Calculations on a substitutional fluorine impurity (F_O) in amorphous In-Ga-Zn-O of composition In:Ga:Zn = 10:1:1 (O site, d(O–In) = 2.09, 2.15, 2.26, 2.42 Å in the pristine structure) with HISS (remark: a learned potential made the glass; not checked against measurements; one site in one model) yield a (1+/1-) charge transition level below the CBM of -1.14 eV.

Calculations on H interstitial in amorphous Ga-Zn-O (Ga:Zn = 1:1) (averaged across sites) with HSE06 (relaxed in HSE06) (remark: a learned potential made the glass; not checked against measurements; the RPA puts such levels lower in energy; some of its traps are shallow in r2SCAN, and may ionise in a larger cell) yield a (1+/1-) charge transition level below the CBM of -0.20 eV and a depth of the ε(+1/-1) transition level below the CBM, after any downhill hop at each charge of -0.20 eV.

Calculations on substitutional N at the O site in low-density amorphous InGaZnO4 (ρ = 5.53 g/cm³) (at an O site originally bonded to Ga at 1.88 Å, Zn at 1.99 Å, Ga at 2.02 Å, In at 2.31 Å) with r²SCAN (remark: a learned potential made the glass; not checked against measurements, and a related check on crystals missed; the RPA puts such levels lower in energy; one site in one model) yield a (1+/1-) charge transition level below the CBM of 0.68 eV.

Calculations on a substitutional fluorine impurity (F_O) in amorphous In-Ga-Zn-O of composition In:Ga:Zn = 4:1:1 (O site, defect-free cell: d(O–Ga) = 1.98 Å, d(O–Zn) = 2.05 Å, d(O–In) = 2.11, 2.21 Å) with r²SCAN (remark: a learned potential made the glass; not checked against measurements; one site in one model; may include the glass's own relaxation; in a larger cell the conduction band may take its electrons) yield a (1+/1-) charge transition level below the CBM of -0.93 eV.

Calculations on a substitutional nitrogen impurity (N_O) in amorphous In-Ga-Zn-O of composition In:Ga:Zn = 1:1:2 (mean across 3 sites, local environment of the replaced O: 2 × In + 2 × Zn) with HSE06 (remark: a learned potential made the glass; not checked against measurements, and a related check on crystals missed; the RPA puts such levels lower in energy) yield a (1+/1-) charge transition level below the CBM of 0.91 eV.

With HSE06 (relaxed in HSE06), we obtain for interstitial O in amorphous In-Ga-Zn-O with an In:Ga:Zn atomic ratio of 3:1:1 (at a site where it rests at charge 0 as a peroxide ion, with O bonded to Zn at 2.00 Å, In at 2.19 Å, In at 2.21 Å, and O bonded to In at 2.33 Å, In at 2.42 Å, Zn at 2.50 Å, In at 2.55 Å) (remark: a learned potential made the glass; not checked against measurements, and a related check on crystals missed; one site in one model) a (0/1-) charge transition level below the CBM of 0.60 eV, a (1-/2-) charge transition level below the CBM of 0.90 eV, a (0/2-) charge transition level above the VBM of 1.45 eV, a (0/1-) charge transition level above the VBM of 1.60 eV and a (1-/2-) charge transition level above the VBM of 1.30 eV.

Calculations on freestanding monolayer h-BN with Ga substituted at the B site with HSE06 (remark: the conduction band edge is a weakly bound state; such values missed their lab check) yield a (0/1-) charge transition level below the CBM of 1.25 eV.

With DD-PBE0, we obtain for N on O's site in amorphous In-Ga oxide (In:Ga = 3:1) (at an O site originally bonded to Ga at 1.95 Å, In at 2.14 Å, In at 2.26 Å, In at 2.45 Å) (remark: a learned potential made the glass; not checked against measurements, and a related check on crystals missed; one site in one model) a (1+/1-) charge transition level below the CBM of 0.97 eV and a (1+/1-) charge transition level above the VBM of 2.05 eV.

Calculations on an interstitial O2 molecule in amorphous In-Ga-Zn oxide (In:Ga:Zn = 3:1:2) (mean over sites beside voids) with HSE06 (remark: a learned potential made the glass; not checked against measurements, and a related check on crystals missed) yield a (0/2-) charge transition level below the CBM of 0.46 eV, a (0/1-) charge transition level below the CBM of 0.52 eV and a (1-/2-) charge transition level below the CBM of 0.32 eV.

Calculations on interstitial O in amorphous In-Ga-Zn oxide (In:Ga:Zn = 2:1:2) (at a site where it rests at charge 0 as a peroxide ion, with O bonded to Ga at 1.88 Å, Zn at 2.01 Å, and O bonded to In at 2.12 Å, Zn at 2.16 Å, In at 2.50 Å) with HSE06 (remark: a learned potential made the glass; not checked against measurements, and a related check on crystals missed; the RPA puts such levels lower in energy; one site in one model) yield a (0/2-) charge transition level below the CBM of 0.82 eV.

With r²SCAN, we obtain for interstitial H in amorphous In-Zn oxide (In:Zn = 1:3) (153-atom sample no. 4) (remark: a learned potential made the glass; not checked against measurements; the RPA puts such levels lower in energy) a conduction band minimum minus the (+1/-1) transition level from the lowest formation energy over sites in each charge state (only the hydride included for -1) of -1.15 eV.

Calculations on O-site vacancy in 1:1 In:Ga amorphous oxide (cation atomic ratio) (180-atom supercell, sample 4) with HISS (remark: a learned potential made the glass; not checked against measurements; corrected for the glass's own relaxation) yield a defect level +2/0 below EC (positive = below the CBM), with each charge state at its minimum-energy site of 0.27 eV.

With HISS, we obtain for a substitutional nitrogen impurity (N_O) in an amorphous oxide of Ga and Zn in the atomic ratio 1:2 (site: O, original bonds: O–Ga 1.86 Å, O–Ga 1.87 Å, O–Zn 2.00 Å) (remark: a learned potential made the glass; not checked against measurements, and a related check on crystals missed; one site in one model) a (1+/1-) charge transition level below the CBM of 1.62 eV and a (1+/1-) charge transition level above the VBM of 2.09 eV.

With HSE06 (relaxed in HSE06), we obtain for a substitutional nitrogen impurity (N_O) in amorphous In-Ga-Zn-O of composition In:Ga:Zn = 2:1:1 (O site, d(O–In) = 2.10, 2.17, 2.19, 2.38 Å in the pristine structure) (remark: a learned potential made the glass; not checked against measurements, and a related check on crystals missed; one site in one model; includes a lasting rearrangement of the glass) a (1+/0) charge transition level below the CBM of 1.00 eV, a (1+/1-) charge transition level above the VBM of 1.45 eV and a (1+/0) charge transition level above the VBM of 1.52 eV.

With HSE06, we obtain for an O vacancy holding one H in amorphous In-Zn oxide (In:Zn = 1:2) (averaged across sites) (remark: a learned potential made the glass; not checked against measurements; the RPA puts such levels lower in energy; some of its traps are shallow in r2SCAN, and may ionise in a larger cell) a (1+/1-) charge transition level below the CBM of -0.99 eV and a depth of the ε(+1/-1) transition level below the CBM, after any downhill hop at each charge of -1.03 eV.

With HSE06 (relaxed in HSE06), we obtain for O interstitial in amorphous In-Zn-O (In:Zn = 1:1) (at a site where it rests at charge 0 as a peroxide ion, with O bonded to Zn at 2.01 Å, Zn at 2.09 Å, In at 2.22 Å, and O bonded to In at 2.15 Å, In at 2.46 Å) (remark: a learned potential made the glass; not checked against measurements, and a related check on crystals missed; the RPA puts such levels lower in energy; one site in one model) a (0/2-) charge transition level below the CBM of 0.82 eV.

Calculations on an interstitial O2 molecule in amorphous In-Ga-Zn oxide (In:Ga:Zn = 1:1:4) (next to a void, where at charge 0 it settles as molecular O2 in the triplet state, one O lacking metal bonds and the other forming a 2.30 Å bond to Zn) with DD-PBE0 (remark: a learned potential made the glass; not checked against measurements, and a related check on crystals missed; one site in one model; includes a lasting rearrangement of the glass) yield a (0/2-) charge transition level below the CBM of 0.97 eV, a (0/1-) charge transition level below the CBM of 1.11 eV and a (1-/2-) charge transition level below the CBM of 0.83 eV.

With HSE06 (relaxed in HSE06), we obtain for O interstitial in amorphous In-Ga-O (In:Ga = 1:2) (peroxo species when q = 0, r(O–Ga) = 1.90, 2.05 Å and, for the partner atom, r(O′–Ga) = 1.97, 2.01 Å) (remark: a learned potential made the glass; not checked against measurements, and a related check on crystals missed; one site in one model) a (1-/2-) charge transition level below the CBM of 1.87 eV and a (1-/2-) charge transition level above the VBM of 1.22 eV.

Calculations on a substitutional nitrogen impurity (N_O) in amorphous In-Ga-Zn-O of composition In:Ga:Zn = 1:2:1 (oxygen site, original nearest neighbors: Ga 1.84 Å, Zn 1.92 Å, In 2.10 Å) with r²SCAN (remark: a learned potential made the glass; not checked against measurements, and a related check on crystals missed; the RPA puts such levels lower in energy; one site in one model; includes a lasting rearrangement of the glass) yield a (1+/1-) charge transition level below the CBM of 0.85 eV.

With HSE06 (relaxed in HSE06), we obtain for a substitutional nitrogen impurity (N_O) in amorphous In-Ga-Zn-O of composition In:Ga:Zn = 5:1:3 (oxygen site, original nearest neighbors: Ga 1.85 Å, Zn 1.94 Å, Zn 1.95 Å) (remark: a learned potential made the glass; not checked against measurements, and a related check on crystals missed; the RPA puts such levels lower in energy; one site in one model) a (1+/1-) charge transition level below the CBM of 0.78 eV.

With DD-PBE0, we obtain for N on O's site in amorphous Ga2O3 (at an O site originally bonded to Ga at 1.79 Å, Ga at 1.86 Å, Ga at 1.98 Å) (remark: a learned potential made the glass; not checked against measurements, and a related check on crystals missed; one site in one model) a (1+/1-) charge transition level below the CBM of 2.37 eV and a (1+/1-) charge transition level above the VBM of 2.36 eV.

With HISS, we obtain for a substitutional nitrogen impurity (N_O) in an amorphous oxide of In and Zn in the atomic ratio 5:1 (O site, d(In–O) = 2.09, 2.14, 2.19 Å in the defect-free cell) (remark: a learned potential made the glass; not checked against measurements, and a related check on crystals missed; a single hole may be bound too weakly; one site in one model) a (1+/0) charge transition level below the CBM of 0.04 eV, a (0/1-) charge transition level below the CBM of 0.16 eV, a (1+/0) charge transition level above the VBM of 2.72 eV and a (0/1-) charge transition level above the VBM of 2.60 eV.

With HSE06 (relaxed in HSE06), we obtain for an O vacancy in amorphous In-Ga-Zn oxide (In:Ga:Zn = 3:2:1) (174-atom sample no. 5) (remark: a learned potential made the glass; not checked against measurements; the RPA puts such levels lower in energy) a defect level +2/0 below EC (positive = below the CBM), with each charge state at its minimum-energy site of -0.08 eV.

Calculations on O-site vacancy in 1:5 In:Ga amorphous oxide (cation atomic ratio) (180-atom supercell, sample 7) with HSE06 (relaxed in HSE06) (remark: a learned potential made the glass; not checked against measurements; the RPA puts such levels lower in energy) yield a defect level +2/0 below EC (positive = below the CBM), with each charge state at its minimum-energy site of 0.05 eV.

Calculations on interstitial H in amorphous In-Ga-Zn-O with an In:Ga:Zn atomic ratio of 1:3:2 (168-atom supercell, sample 6) with HSE06 (remark: a learned potential made the glass; not checked against measurements; the RPA puts such levels lower in energy) yield a conduction band minimum minus the (+1/-1) transition level from the lowest formation energy over sites in each charge state (only the hydride included for -1) of -0.46 eV and a defect level +1/-1 below EC (positive = below the CBM), with each charge state at its minimum-energy site of -0.31 eV.

With HSE06, we obtain for O-vacancy defect in a-In-Ga-Zn-O of metal composition In:Ga:Zn = 1:3:6 (atomic) (154-atom supercell, sample 1) (remark: a learned potential made the glass; not checked against measurements; the RPA puts such levels lower in energy) a defect level +2/0 below EC (positive = below the CBM), with each charge state at its minimum-energy site of 0.15 eV.

Calculations on F on O's site in amorphous In-Zn oxide (In:Zn = 2:1) (at an O site originally bonded to In at 2.13 Å, In at 2.17 Å, In at 2.18 Å, In at 2.24 Å) with HISS (remark: a learned potential made the glass; not checked against measurements; one site in one model; includes a lasting rearrangement of the glass) yield a (1+/1-) charge transition level below the CBM of -1.27 eV.

Calculations on self-trapped holes (a peroxide at charge +2) in amorphous In2O3 (on atoms within a few Å of an O site at the top of the valence band, originally bonded to In at 2.03 Å, In at 2.07 Å, In at 2.07 Å) with HSE06 (remark: a learned potential made the glass; not checked against measurements, and a related check on crystals missed; one site in one model) yield a (2+/0) charge transition level below the CBM of 1.05 eV and a (2+/0) charge transition level above the VBM of 0.99 eV.

With r²SCAN, we obtain for a substitutional nitrogen impurity (N_O) in an amorphous oxide of Ga and Zn in the atomic ratio 2:1 (site: O, original bonds: O–Ga 1.83 Å, O–Ga 1.94 Å, O–Zn 2.09 Å) (remark: a learned potential made the glass; not checked against measurements, and a related check on crystals missed; a single hole may be bound too weakly; one site in one model; includes a lasting rearrangement of the glass) a (1+/0) charge transition level below the CBM of 1.60 eV and a (1+/0) charge transition level above the VBM of 0.46 eV.